Relaxed structures from a DFT study of these cases:
- C on O's site with added H near the interface of amorphous HfO2 on amorphous InGaZnO4
- C on O's site near the interface of amorphous HfO2 on amorphous InGaZnO4

They can include metastable forms and reference structures, such as a clean host or a free molecule. Learned potentials proposed many of the starting structures, and made any amorphous part.

A periodic cell (CGa20Hf40In20O159Zn20, charge +3, net moment 1 μB), relaxed in r2SCAN:
260
Lattice="11 0 0 0 11 0 0 0 26.3517" pbc="T T T"
O 7.94 1.147 0.07
O 6.067 8.464 0.105
In 1.767 9.419 0.197
O 5.291 0.079 0.419
Ga 0.879 4.421 0.642
O 3.486 8.318 0.616
O 10.376 5.665 0.839
Zn 5.282 1.986 0.888
In 9.687 2.13 0.882
O 4.391 5.033 1.032
O 0.231 8.061 1.145
O 7.67 9.814 1.546
O 7.303 5.587 1.621
Zn 7.077 7.643 1.568
In 4.963 9.617 1.831
In 1.978 1.155 1.884
O 0.736 2.877 1.897
O 1.831 5.52 1.879
In 9.765 9.638 1.904
O 0.85 10.354 1.892
Zn 7.376 0.668 2.109
O 3.75 2.237 2.133
Zn 5.916 4.335 2.139
In 3.611 6.746 2.073
Ga 9.077 5.56 2.23
O 6.549 2.475 2.352
O 8.861 7.54 2.355
Ga 0.691 6.878 2.486
O 9.373 0.799 2.594
O 9.291 3.701 2.582
Zn 3.239 4.038 2.62
O 5.371 7.719 2.746
O 3.357 10.574 2.826
O 2.056 7.909 3.18
O 5.979 10.88 3.418
Ga 1.807 9.743 3.494
Zn 4.472 1.146 3.618
O 10.54 5.983 3.64
Zn 7.929 2.906 3.661
In 0.208 3.874 3.755
O 4.945 4.763 3.753
O 1.29 0.665 4.09
O 10.324 9.326 4.186
O 2.163 3.996 4.289
In 5.841 6.671 4.528
In 9.083 7.559 4.478
In 10.202 0.654 4.578
O 7.892 5.748 4.568
Ga 6.885 10.147 4.83
O 3.699 6.598 4.961
O 7.188 8.363 4.989
O 10.179 2.786 5.22
O 8.289 0.281 5.346
O 3.902 1.947 5.359
O 7.143 2.91 5.374
O 2.233 9.489 5.398
In 3.75 4.486 5.526
Ga 7.417 4.604 5.942
Ga 3.033 7.928 5.908
In 2.282 0.69 5.986
Zn 5.617 1.949 6.121
Zn 0.28 9.371 6.075
O 5.976 10.839 6.319
O 5.838 5.42 6.389
O 0.22 0.235 6.59
O 10.127 6.825 6.56
C 0.263 7.486 6.569
O 1.34 6.885 6.901
O 4.524 8.272 6.946
Ga 10.086 3.133 7.013
Ga 7.767 0.628 7.123
O 8.665 4.513 7.418
O 3.352 4.644 7.54
Ga 4.873 9.959 7.519
Zn 5.523 6.771 7.709
O 3.26 10.857 7.701
O 9.104 1.848 7.897
O 6.444 1.857 7.883
O 0.588 3.555 7.936
Ga 9.022 6.249 8.025
O 8.589 10.185 7.974
Zn 1.58 5.195 8.16
O 7.448 7.068 8.457
In 10.385 0.099 8.636
O 0.68 9.248 8.772
Zn 1.685 2.491 9.136
O 5.815 10.191 9.085
In 7.655 3.041 9.179
Zn 5.106 1.234 9.272
Ga 4.187 4.487 9.25
O 4.605 6.364 9.345
In 7.622 9 9.339
Ga 2.378 10.198 9.27
O 10.297 6.404 9.354
O 3.696 2.695 9.477
O 1.227 0.629 9.565
O 3.442 8.752 9.859
O 6.087 4.341 9.994
O 2.324 5.317 10.066
Ga 10.982 8.157 10.063
O 3.812 0.198 10.456
O 9.654 0.815 10.504
Ga 3.079 7.037 10.539
O 6.511 1.745 10.624
O 9.335 8.785 10.62
O 8.945 3.76 10.667
Ga 9.598 5.491 10.85
In 6.254 6.383 10.764
Ga 4.808 9.613 10.869
O 6.406 8.52 10.984
O 1.321 2.65 11.086
O 1.365 7.716 11.173
In 7.933 0.512 11.497
Zn 0.38 0.686 11.478
In 3.299 1.889 11.534
O 8.178 6.314 11.639
Ga 1.668 4.36 11.711
Zn 6.485 3.246 11.894
O 4.412 6.746 11.918
O 10.962 5.099 11.975
O 3.529 3.947 12.067
O 0.322 9.95 12.503
In 9.696 3.112 12.586
In 8.712 8.364 12.624
O 4.563 9.705 12.711
O 7.808 2.088 12.975
Ga 4.317 5.281 12.999
Ga 1.089 8.302 12.99
O 7.838 10.331 13.129
O 10.812 1.544 13.246
O 6.098 4.599 13.163
O 2.784 1.052 13.336
O 10.459 7.459 13.449
O 2.048 6.64 13.507
Zn 5.722 8.494 13.526
O 1.3 3.92 13.643
Zn 7.759 5.739 13.782
O 7.282 7.574 13.843
Zn 10.44 10.685 14.003
O 9.397 4.561 14.05
Zn 3.374 10.311 14.118
Hf 0.263 5.671 14.197
Hf 1.514 2.113 14.482
Hf 7.448 0.891 14.724
O 1.933 8.882 14.676
O 4.234 5.489 14.82
O 5.685 2.237 15.113
Hf 3.029 7.147 15.302
O 4.752 8.24 15.263
O 9.077 10.858 15.366
O 0.747 0.318 15.514
Hf 5.665 4.21 15.456
O 8.487 2.323 15.744
O 7.355 5.15 15.697
O 6.117 10.801 15.79
O 2.94 2.627 15.862
O 0.164 2.807 15.935
O 1.667 5.658 15.878
O 10.207 5.993 15.948
O 3.385 10.711 16.042
Hf 9.205 4.243 16.253
Hf 4.537 1.244 16.55
Hf 10.076 1.17 16.576
Hf 1.358 9.743 16.726
Hf 5.851 9.003 16.797
O 7.537 8.031 16.953
O 2.43 7.885 17.137
O 10.836 8.268 17.13
O 5.406 4.312 17.384
Hf 1.8 3.379 17.486
Hf 0.614 6.416 17.477
O 10.912 4.342 17.678
O 10.534 10.614 17.831
O 5.084 7.392 17.902
O 5.888 1.483 18.039
O 8.324 4.643 18.008
Hf 9.076 8.761 18.146
Hf 6.785 6.118 18.182
O 9.383 2.023 18.279
O 3.503 2.288 18.265
O 2.298 10.281 18.349
O 5.132 9.924 18.532
O 1.067 1.981 18.646
O 2.14 5.163 18.579
O 8.01 10.421 18.557
Hf 3.566 8.507 19.012
Hf 5.243 3.223 19.157
O 8.146 7.207 19.227
Hf 9.861 3.826 19.341
O 10.629 6.128 19.357
Hf 9.699 0.465 19.619
Hf 6.35 0.272 19.73
Hf 2.589 0.87 19.666
O 1.699 7.785 19.703
O 5.906 5.306 19.756
O 10.017 8.879 19.994
O 6.888 2.536 20.144
O 4.601 1.316 20.362
Hf 1.429 5.775 20.406
O 0.526 0.179 20.615
O 8.694 4.84 20.605
O 3.011 9.954 20.617
O 9.73 2.226 20.732
O 0.473 4.042 20.741
O 4.303 7.623 20.659
O 4.166 3.882 20.776
O 8.146 0.197 20.916
Hf 9.313 6.771 20.931
Hf 0.825 9.131 21.056
O 2.303 2.013 21.361
O 6.013 9.965 21.432
Hf 4.714 5.749 21.575
Hf 7.533 3.591 21.709
Hf 0.412 2.221 21.842
O 0.224 7.039 21.795
O 7.918 7.883 21.892
O 2.604 5.954 22.034
Hf 4.204 9.312 22.205
Hf 4.146 2.39 22.285
O 6.531 5.259 22.356
Hf 7.915 9.851 22.407
O 2.122 8.697 22.619
O 10.089 9.564 22.58
O 4.073 0.309 22.805
O 6.183 2.467 22.847
O 8.99 5.754 22.921
O 5.105 7.452 23.088
O 8.765 2.912 23.167
O 4.198 4.337 23.224
O 0.649 0.838 23.447
O 0.47 3.415 23.479
Hf 7.274 6.807 23.54
Hf 1.611 6.973 23.488
O 8.564 0.158 24.026
O 7.192 8.839 24.122
Hf 9.789 4.408 24.231
O 3.275 2.185 24.262
O 3.968 9.404 24.444
Hf 10.439 10.445 24.36
O 6.187 0.353 24.521
Hf 7.339 2.067 24.541
O 0.133 6.055 24.606
Hf 4.2 0.373 24.825
O 3.047 6.417 24.879
O 0.663 8.664 24.895
Hf 1.253 2.107 24.977
O 5.77 5.902 25.058
Hf 4.094 4.35 25.18
Hf 4.639 7.648 25.157
O 8.433 6.587 25.302
O 8.252 3.735 25.456
O 5.584 2.958 25.604
Hf 7.318 10.106 25.784
O 10.9 0.807 25.935
O 10.75 3.375 25.87
O 2.267 3.764 25.943
Hf 10.197 7.338 25.861
O 9.346 9.323 25.915
O 2.479 0.451 26.123
Zn 7.188 5.152 26.109

A periodic cell (CGa20Hf40In20O159Zn20, charge +4), relaxed in r2SCAN:
260
Lattice="11 0 0 0 11 0 0 0 26.3517" pbc="T T T"
O 7.938 1.148 0.082
O 6.062 8.466 0.112
In 1.765 9.424 0.187
O 5.293 0.083 0.429
Ga 0.886 4.422 0.642
O 3.482 8.325 0.622
O 10.385 5.67 0.85
Zn 5.281 1.99 0.884
In 9.687 2.133 0.876
O 4.383 5.029 1.065
O 0.229 8.068 1.147
O 7.301 5.577 1.625
Zn 7.076 7.633 1.56
O 7.668 9.81 1.554
In 4.968 9.614 1.832
In 1.981 1.155 1.873
O 0.738 2.876 1.903
O 1.828 5.516 1.892
In 9.764 9.644 1.889
O 0.851 10.356 1.895
Zn 7.373 0.667 2.103
O 3.75 2.235 2.137
Zn 5.914 4.329 2.147
In 3.601 6.755 2.065
Ga 9.077 5.556 2.224
O 6.534 2.465 2.375
O 8.858 7.533 2.357
Ga 0.682 6.876 2.48
O 9.372 0.802 2.599
O 9.292 3.701 2.591
Zn 3.241 4.039 2.618
O 5.369 7.711 2.75
O 3.361 10.573 2.831
O 2.048 7.902 3.189
O 5.983 10.874 3.429
Ga 1.811 9.737 3.481
Zn 4.484 1.147 3.606
O 10.539 5.982 3.646
Zn 7.927 2.903 3.66
In 0.213 3.878 3.749
O 4.971 4.737 3.786
O 1.292 0.66 4.095
O 10.323 9.326 4.196
O 2.168 3.987 4.295
In 5.85 6.66 4.522
In 9.086 7.555 4.471
In 10.205 0.653 4.572
O 7.896 5.746 4.587
Ga 6.895 10.14 4.83
O 3.71 6.597 4.963
O 7.193 8.357 4.995
O 10.188 2.787 5.221
O 8.299 0.274 5.355
O 3.905 1.919 5.366
O 7.154 2.901 5.386
O 2.237 9.483 5.394
In 3.75 4.494 5.526
Ga 7.411 4.598 5.947
Ga 3.043 7.929 5.9
In 2.296 0.659 5.965
Zn 5.622 1.942 6.113
Zn 0.279 9.367 6.064
O 5.987 10.837 6.325
O 5.838 5.415 6.401
O 0.236 0.234 6.59
O 10.136 6.82 6.56
C 0.271 7.482 6.569
O 1.349 6.886 6.904
Ga 10.086 3.13 7.01
O 4.525 8.275 6.95
Ga 7.765 0.626 7.124
O 8.666 4.51 7.421
O 3.351 4.62 7.536
Ga 4.877 9.962 7.521
Zn 5.529 6.773 7.712
O 3.262 10.861 7.693
O 9.104 1.848 7.894
O 6.445 1.86 7.884
O 0.588 3.555 7.927
Ga 9.024 6.251 8.012
O 8.583 10.189 7.985
Zn 1.585 5.195 8.152
O 7.458 7.08 8.418
In 10.388 0.093 8.628
O 0.676 9.252 8.771
Zn 1.681 2.504 9.139
O 5.817 10.197 9.083
In 7.661 3.033 9.179
Ga 4.193 4.482 9.245
Zn 5.113 1.235 9.283
O 4.607 6.357 9.342
O 10.286 6.409 9.348
In 7.615 8.99 9.336
Ga 2.378 10.205 9.266
O 1.228 0.638 9.55
O 3.698 2.693 9.48
O 3.437 8.754 9.846
O 6.095 4.338 9.969
O 2.318 5.316 10.051
Ga 10.975 8.162 10.062
O 3.81 0.198 10.451
O 9.655 0.814 10.487
Ga 3.071 7.035 10.526
O 6.529 1.742 10.623
O 9.327 8.794 10.612
O 8.944 3.759 10.659
Ga 9.591 5.492 10.843
In 6.235 6.367 10.795
Ga 4.8 9.605 10.869
O 6.391 8.507 10.961
O 1.312 2.655 11.078
O 1.36 7.713 11.161
In 7.959 0.53 11.514
Zn 0.379 0.687 11.472
In 3.285 1.889 11.532
O 8.174 6.323 11.617
Ga 1.662 4.364 11.71
Zn 6.502 3.249 11.896
O 4.39 6.745 11.905
O 10.954 5.098 11.965
O 3.522 3.949 12.058
O 0.31 9.944 12.486
In 9.715 3.128 12.593
In 8.718 8.367 12.621
O 4.565 9.713 12.706
O 7.821 2.101 12.975
Ga 4.297 5.287 12.999
Ga 1.091 8.3 12.983
O 6.091 4.624 13.125
O 7.796 10.321 13.109
O 10.813 1.542 13.229
O 2.775 1.052 13.327
O 10.459 7.459 13.438
O 2.049 6.636 13.496
O 1.286 3.918 13.635
Zn 5.742 8.538 13.55
Zn 7.753 5.743 13.789
O 7.283 7.576 13.826
O 9.394 4.572 14.046
Zn 10.459 10.685 14.004
Zn 3.372 10.316 14.119
Hf 0.263 5.676 14.202
Hf 1.514 2.114 14.49
Hf 7.439 0.9 14.727
O 1.934 8.885 14.661
O 4.234 5.498 14.816
O 5.678 2.243 15.106
Hf 3.03 7.159 15.299
O 4.755 8.252 15.265
O 9.073 10.864 15.341
O 0.744 0.32 15.507
Hf 5.655 4.214 15.464
O 8.475 2.325 15.747
O 7.351 5.145 15.686
O 6.113 10.804 15.787
O 2.937 2.636 15.859
O 0.153 2.808 15.928
O 1.664 5.671 15.87
O 10.203 5.995 15.947
O 3.375 10.722 16.038
Hf 9.202 4.245 16.256
Hf 4.535 1.248 16.552
Hf 10.067 1.171 16.572
Hf 1.355 9.748 16.731
Hf 5.854 9.007 16.808
O 7.538 8.03 16.955
O 2.43 7.893 17.131
O 10.836 8.27 17.131
O 5.401 4.314 17.385
Hf 1.799 3.381 17.492
Hf 0.613 6.419 17.478
O 10.911 4.344 17.675
O 10.533 10.618 17.825
O 5.083 7.396 17.904
O 5.888 1.486 18.038
O 8.321 4.651 18.006
Hf 6.785 6.125 18.193
Hf 9.076 8.762 18.15
O 9.384 2.028 18.274
O 3.502 2.288 18.263
O 2.295 10.284 18.35
O 5.13 9.929 18.534
O 2.139 5.166 18.576
O 8.009 10.424 18.552
O 1.066 1.986 18.652
Hf 3.565 8.509 19.016
Hf 5.242 3.223 19.16
O 8.143 7.213 19.234
Hf 9.862 3.831 19.343
O 10.627 6.128 19.357
Hf 9.7 0.47 19.617
Hf 6.351 0.275 19.732
Hf 2.589 0.872 19.669
O 1.698 7.786 19.701
O 5.906 5.306 19.762
O 10.019 8.881 19.995
O 6.886 2.536 20.147
O 4.6 1.319 20.363
Hf 1.43 5.777 20.407
O 0.525 0.182 20.616
O 8.694 4.844 20.607
O 3.01 9.955 20.618
O 9.728 2.23 20.73
O 0.474 4.044 20.742
O 4.304 7.626 20.662
O 4.165 3.883 20.778
O 8.148 0.196 20.914
Hf 9.314 6.774 20.935
Hf 0.825 9.134 21.056
O 2.303 2.013 21.365
O 6.013 9.969 21.434
Hf 4.715 5.75 21.576
Hf 7.531 3.593 21.71
Hf 0.412 2.223 21.841
O 0.225 7.04 21.797
O 7.918 7.885 21.898
O 2.605 5.955 22.035
Hf 4.203 9.313 22.205
Hf 4.147 2.39 22.285
O 6.53 5.261 22.363
Hf 7.913 9.854 22.408
O 2.122 8.698 22.62
O 10.086 9.567 22.583
O 4.074 0.31 22.807
O 6.184 2.469 22.853
O 8.992 5.759 22.928
O 5.106 7.453 23.094
O 8.764 2.917 23.169
O 4.197 4.337 23.226
O 0.648 0.84 23.45
O 0.473 3.416 23.48
Hf 7.276 6.809 23.543
Hf 1.611 6.974 23.486
O 8.561 0.163 24.032
O 7.192 8.842 24.128
Hf 9.793 4.407 24.23
O 3.28 2.187 24.268
O 3.961 9.405 24.448
Hf 10.438 10.45 24.358
O 6.185 0.358 24.53
Hf 7.342 2.069 24.541
O 0.134 6.056 24.611
Hf 4.199 0.372 24.824
O 3.046 6.417 24.886
O 0.659 8.667 24.895
Hf 1.257 2.111 24.975
O 5.763 5.9 25.073
Hf 4.096 4.355 25.176
Hf 4.638 7.65 25.155
O 8.429 6.588 25.313
O 8.266 3.727 25.469
O 5.594 2.975 25.616
Hf 7.316 10.107 25.787
O 10.905 0.811 25.941
O 10.758 3.38 25.874
Hf 10.195 7.339 25.86
O 9.346 9.329 25.924
O 2.275 3.762 25.952
O 2.482 0.451 26.128
Zn 7.186 5.138 26.107

A periodic cell (CGa20Hf40In20O159Zn20, charge +4), relaxed in r2SCAN:
260
Lattice="11 0 0 0 11 0 0 0 26.3517" pbc="T T T"
O 7.959 1.145 0.074
O 6.085 8.464 0.113
In 1.801 9.405 0.224
O 5.302 0.079 0.421
Ga 0.909 4.455 0.656
O 3.501 8.288 0.687
Zn 5.31 1.987 0.906
In 9.685 2.161 0.897
O 10.388 5.687 0.858
O 4.422 5.034 1.129
O 0.296 8.059 1.145
O 7.667 9.82 1.537
Zn 7.155 7.731 1.621
O 7.372 5.672 1.686
In 4.944 9.621 1.825
In 9.77 9.693 1.756
In 1.98 1.158 1.874
O 0.772 2.899 1.9
O 1.865 5.578 1.881
O 0.817 10.356 1.933
Zn 7.389 0.668 2.11
O 3.776 2.212 2.14
Zn 5.999 4.341 2.137
In 3.658 6.755 2.214
O 6.634 2.49 2.319
Ga 9.14 5.595 2.291
Ga 0.732 6.91 2.523
O 8.966 7.646 2.455
O 9.391 0.768 2.623
O 9.326 3.712 2.598
Zn 3.297 4.027 2.585
O 5.449 7.762 2.766
O 3.317 10.566 2.83
O 2.04 7.961 3.323
O 5.975 10.879 3.406
Zn 4.435 1.097 3.623
Ga 1.726 9.813 3.574
Zn 7.989 2.867 3.68
O 10.589 5.971 3.659
In 0.255 3.843 3.763
O 5.133 4.678 3.82
O 1.283 0.75 4.099
O 2.224 4.048 4.253
In 5.99 6.656 4.495
In 10.229 0.584 4.642
In 9.236 7.602 4.576
O 10.529 9.316 4.601
O 8.009 5.778 4.671
O 3.823 6.606 4.732
Ga 6.907 10.134 4.796
O 7.283 8.372 4.996
O 10.169 2.78 5.207
O 8.284 0.295 5.33
O 3.897 1.956 5.345
O 7.179 2.887 5.385
O 2.298 9.632 5.432
In 3.821 4.514 5.488
Ga 3.063 7.975 5.569
In 2.28 0.766 6.002
Ga 7.426 4.581 5.952
Zn 5.621 1.951 6.063
O 1.269 7.339 6.206
O 5.968 10.837 6.266
O 5.844 5.408 6.388
Zn 0.415 9.35 6.418
O 0.28 0.395 6.679
O 10.235 6.791 6.66
O 4.476 8.264 6.793
C 0.535 6.548 6.859
Ga 10.098 3.028 7.009
Ga 7.721 0.624 7.099
O 8.652 4.459 7.448
Ga 4.859 9.923 7.428
O 3.278 4.625 7.471
Zn 5.451 6.794 7.648
O 3.326 10.948 7.717
O 6.401 1.859 7.845
O 9.044 1.827 7.908
O 0.598 3.387 7.941
Zn 1.449 5.15 8.041
Ga 8.977 6.22 7.99
O 8.537 10.204 7.96
O 7.407 7.065 8.375
O 0.383 9.122 8.418
In 10.335 0.089 8.653
O 5.779 10.137 9.011
In 7.611 3.056 9.126
Zn 5.121 1.218 9.238
Zn 1.673 2.391 9.16
Ga 4.099 4.478 9.184
O 4.526 6.37 9.27
In 7.581 8.976 9.282
Ga 2.579 10.32 9.327
O 10.152 6.363 9.393
O 3.671 2.661 9.458
O 1.213 0.462 9.622
O 3.426 8.764 9.846
O 6.023 4.349 9.899
Ga 10.886 8.117 9.888
O 2.264 5.264 9.995
O 3.893 0.202 10.502
O 9.673 0.858 10.509
Ga 3.001 7.009 10.454
O 6.527 1.751 10.588
O 9.304 8.838 10.554
O 8.763 3.759 10.745
In 6.177 6.362 10.716
Ga 9.496 5.47 10.887
O 6.395 8.495 10.947
Ga 4.819 9.552 10.903
O 1.285 7.753 11.019
O 1.325 2.577 11.085
In 7.95 0.545 11.492
Zn 0.379 0.649 11.518
In 3.335 1.909 11.555
O 8.092 6.348 11.624
Ga 1.629 4.323 11.665
Zn 6.579 3.298 11.846
O 4.336 6.732 11.827
O 10.906 5.018 11.932
O 3.489 3.956 12.04
O 0.261 9.919 12.505
In 9.695 3.099 12.613
In 8.694 8.376 12.564
O 4.554 9.674 12.728
Ga 1.047 8.269 12.905
O 7.797 2.089 12.981
Ga 4.287 5.299 12.955
O 6.072 4.632 13.099
O 7.77 10.327 13.083
O 2.769 1.041 13.322
O 10.794 1.521 13.26
O 2.013 6.643 13.42
O 10.425 7.412 13.358
O 1.266 3.902 13.618
Zn 5.779 8.579 13.609
Zn 7.716 5.768 13.781
O 7.32 7.62 13.869
O 9.366 4.572 14.037
Zn 10.438 10.653 14.033
Zn 3.341 10.3 14.117
Hf 0.239 5.665 14.169
Hf 1.503 2.106 14.487
O 1.904 8.874 14.629
Hf 7.422 0.902 14.723
O 4.209 5.514 14.773
O 5.666 2.248 15.114
Hf 3.002 7.178 15.257
O 4.745 8.247 15.287
O 9.045 10.856 15.351
O 0.73 0.308 15.512
Hf 5.616 4.223 15.455
O 8.471 2.324 15.74
O 7.322 5.138 15.672
O 1.647 5.695 15.823
O 6.092 10.798 15.779
O 2.93 2.633 15.858
O 0.156 2.793 15.934
O 10.191 5.993 15.926
O 3.353 10.719 16.038
Hf 9.178 4.25 16.241
Hf 4.526 1.241 16.554
Hf 10.053 1.165 16.57
Hf 1.353 9.743 16.735
Hf 5.85 9.006 16.822
O 7.532 8.024 16.97
O 2.427 7.889 17.113
O 10.827 8.264 17.132
O 5.379 4.317 17.381
Hf 1.786 3.364 17.494
Hf 0.606 6.412 17.452
O 10.9 4.346 17.66
O 10.526 10.616 17.829
O 5.083 7.402 17.927
O 5.882 1.486 18.039
O 8.311 4.655 17.998
Hf 6.782 6.129 18.2
Hf 9.075 8.76 18.16
O 9.379 2.028 18.276
O 3.493 2.277 18.266
O 2.287 10.277 18.361
O 5.122 9.938 18.538
O 2.129 5.161 18.557
O 8.005 10.422 18.56
O 1.055 1.985 18.671
Hf 3.567 8.508 19.025
Hf 5.236 3.222 19.159
O 8.143 7.211 19.244
Hf 9.861 3.834 19.337
O 10.63 6.128 19.351
Hf 9.704 0.474 19.621
Hf 6.353 0.279 19.738
Hf 2.588 0.866 19.68
O 1.707 7.785 19.706
O 5.9 5.304 19.765
O 10.022 8.877 20.003
O 6.883 2.534 20.148
O 4.598 1.318 20.37
Hf 1.434 5.778 20.396
O 0.525 0.182 20.626
O 8.691 4.841 20.602
O 3.017 9.954 20.628
O 9.725 2.238 20.737
O 0.474 4.046 20.739
O 4.312 7.629 20.676
O 4.167 3.879 20.787
O 8.155 0.201 20.919
Hf 9.323 6.768 20.937
Hf 0.828 9.131 21.065
O 2.302 2.012 21.373
O 6.021 9.968 21.44
Hf 4.722 5.747 21.582
Hf 7.54 3.584 21.714
Hf 0.411 2.232 21.846
O 0.236 7.037 21.796
O 7.931 7.882 21.904
O 2.612 5.946 22.029
Hf 4.213 9.308 22.218
Hf 4.148 2.385 22.293
O 6.538 5.257 22.368
Hf 7.928 9.854 22.409
O 2.134 8.693 22.626
O 10.107 9.564 22.59
O 4.078 0.301 22.818
O 6.186 2.471 22.854
O 9 5.752 22.924
O 5.116 7.446 23.116
O 8.762 2.92 23.192
O 4.202 4.331 23.241
O 0.649 0.851 23.462
O 0.467 3.421 23.49
Hf 7.284 6.81 23.543
Hf 1.633 6.966 23.484
O 8.57 0.148 24.034
O 7.2 8.842 24.124
Hf 9.786 4.417 24.247
O 3.264 2.175 24.271
Hf 10.455 10.454 24.363
O 6.186 0.366 24.524
O 3.965 9.399 24.481
Hf 7.333 2.086 24.56
O 0.155 6.053 24.61
Hf 4.197 0.375 24.837
O 3.061 6.413 24.892
O 0.681 8.677 24.911
Hf 1.252 2.129 24.987
O 5.779 5.891 25.107
Hf 4.116 4.364 25.188
Hf 4.649 7.645 25.189
O 8.464 6.598 25.3
O 8.248 3.755 25.487
O 5.582 2.951 25.614
Hf 7.302 10.114 25.769
O 10.765 3.406 25.891
Hf 10.238 7.332 25.864
O 9.36 9.324 25.93
O 10.9 0.825 25.959
O 2.293 3.773 25.967
O 2.481 0.435 26.151
Zn 7.24 5.213 26.162
